First-principles data

When carbon at the Σ3 (111) coherent twin boundary with a [1-10] tilt axis in fcc iridium (interstitial impurity, 3.12 impurity atoms per nm²) is calculated with PBEsol + Landauer transport (remark: the same calculation in r2SCAN missed its lab check on pure metals' clean boundaries; the solute hardly binds there; the solute's site lies off the boundary plane; may not be converged), the solute-induced increase in specific grain boundary resistance is 0.0952 fΩ m², the RA is 0.192 fΩ m², the mean reflection coefficient for electrons is 26.8 % and the specific Landauer conductance (per unit area) is 1.401 ×10¹⁵ S/m².
We ran HSE06 hybrid DFT on Fe replacing Ga paired with C replacing O in β-Ga$_{2}$O$_{3}$ (lowest-energy configuration for each charge state) (remark: the pair may not be bound; the supercell may bias an open shell's anisotropy; not checked against measurements) and found that its CTL (0/-1) referenced to the valence band edge, cell volume changed hydrostatically by -1.5% is 3.429 eV, its CTL (0/-1) referenced to the valence band edge, cell volume changed hydrostatically by +1.5% is 3.422 eV, its (0/-1) charge transition level above the VBM at -2% biaxial strain in the (001) plane is 3.195 eV, its (0/-1) charge transition level above the VBM at +2% biaxial strain in the (001) plane is 3.498 eV, its (0/-1) charge transition level above the VBM at -1% strain under uniaxial stress along [100] is 3.350 eV and its (0/-1) charge transition level above the VBM at +1% strain under uniaxial stress along [100] is 3.496 eV.